At the WC level, Pt7Cu (Fm-3m) (at 2.5 GPa) shows a density of states within about 0.2 eV of the Fermi level of 1.196 states/eV per atom.
According to TM, CoFe2Mn3 (Pm, No. 6) has a density of states within about 0.2 eV of the Fermi level of 1.227 states/eV per atom, a spin polarisation near the Fermi level of 37.28 % and a largest spin moment on one atom of 2.130 μB.
According to PBEsol, Ta2TiMo5 (I4/mmm) has a density of states within about 0.2 eV of the Fermi level of 0.664 states/eV per atom, a shear modulus (Hill average) of 85.46 GPa, a Young's modulus (Hill average) of 229.3 GPa, an elastic constant C11 of 347.4 GPa, an elastic constant C12 of 212.4 GPa and an elastic constant C13 of 161.7 GPa.
At the optB88-vdW level, W3TiCN3 (P3m1, No. 156) shows a density of states within about 0.2 eV of the Fermi level of 0.439 states/eV per atom.
At the LAK level, rock-salt CdTe (ε_biax = +1.5% in the (111) plane, all other strains zero) shows a density of states within about 0.2 eV of the Fermi level of 0.449 states/eV per atom, a mean Fermi velocity of 4.306 10⁵ m/s, an energy relative to the unstrained cell of 4.083 meV/atom and a mean in-plane stress, positive in tension of 1.469 GPa.
According to LDA, PtIr3Nb4 (P2/m, No. 10) (P = 7.5 GPa) has a density of states within about 0.2 eV of the Fermi level of 0.795 states/eV per atom.
At the WC level, Pt3Mn2 (I4/mmm, No. 139) (remark: not the ground state) shows a density of states within about 0.2 eV of the Fermi level of 0.746 states/eV per atom, a spin polarisation near the Fermi level of 23.68 % and a largest spin moment on one atom of 3.751 μB.
According to LDA, NiCa2N2 (C2/m, No. 12) ([010] axis strained uniaxially by -0.5%) has a density of states within about 0.2 eV of the Fermi level of 0.418 states/eV per atom.
According to PBEsol, CdAu2Te2 (P2_1/m, No. 11) has a density of states within about 0.2 eV of the Fermi level of 0.385 states/eV per atom.
According to PBEsol, Hf3Ge2 (P4/mbm, No. 127) (P = 7.5 GPa) has a density of states within about 0.2 eV of the Fermi level of 0.660 states/eV per atom.
At the PBEsol level, InPdF6 (P-1, No. 2) ([100] axis strained uniaxially by +1.2%) (remark: doubtful: the average over energy may be far from the value at the Fermi level itself, and can even change the other way) shows a density of states within about 0.2 eV of the Fermi level of 0.587 states/eV per atom.
According to HSE12s, Hf3Sn (Pm-3n) has a density of states within about 0.2 eV of the Fermi level of 0.931 states/eV per atom.
At the HLE17 level, Sn3Rh5 (Cmmm, No. 65) ((001) biaxial strain, ε = -2.4%) shows a density of states within about 0.2 eV of the Fermi level of 0.699 states/eV per atom.
At the PBEsol level, a sheet of WReSeS3 (+2% uniaxial strain along a shortest lattice vector) shows a density of states within about 0.2 eV of the Fermi level of 0.517 states/eV per atom, an energy relative to the unstrained cell of 3.308 meV/atom and a uniaxial stress, positive in tension of 1.798 N/m.
At the LDA level, CdNi4Y (F-43m, No. 216) shows a density of states within about 0.2 eV of the Fermi level of 0.781 states/eV per atom.
According to PBEsol, B2 ZnLu has a density of states within about 0.2 eV of the Fermi level of 0.847 states/eV per atom and a mean Fermi velocity of 3.998 10⁵ m/s.
At the rev-vdW-DF2 level, an ultrathin sheet of SnSeTe (remark: doubtful: two programs disagree under rev-vdW-DF2) shows a density of states within about 0.2 eV of the Fermi level of 0.348 states/eV per atom.
At the MS1 level, CrZrHf2N4 (Pmmm, No. 47) shows a density of states within about 0.2 eV of the Fermi level of 0.292 states/eV per atom, a spin polarisation near the Fermi level of -3.70 % and a largest spin moment on one atom of 2.761 μB.
According to LDA, Al3CoY3Si2 (P-62m, No. 189) (strained +1.5% in shear between [0001] and [1-100]) has a density of states within about 0.2 eV of the Fermi level of 0.288 states/eV per atom.
According to r2SCAN+rVV10, Sn3SSe3Te2 (P3m1, No. 156) has a density of states within about 0.2 eV of the Fermi level of 0.210 states/eV per atom.
According to r2SCAN, Ir3ZrGe4 (Pm, No. 6) has a density of states within about 0.2 eV of the Fermi level of 0.401 states/eV per atom.
According to GFN1-xTB (tight binding), Ge3Si3C4 (R3m, No. 160) (P = 2 GPa) (remark: doubtful: it relaxed to a cell whose proportions differ from the given one's by over 8%) has a density of states within about 0.2 eV of the Fermi level of 0.303 states/eV per atom.
At the PBEsol level, BiAg2Pd3 (Cmmm, No. 65) shows a density of states within about 0.2 eV of the Fermi level of 0.365 states/eV per atom.
According to PBEsol, GaInNd2 (P4/mmm, No. 123) (remark: doubtful) has a density of states within about 0.2 eV of the Fermi level of 2.672 states/eV per atom and a mean Fermi velocity of 0.898 10⁵ m/s.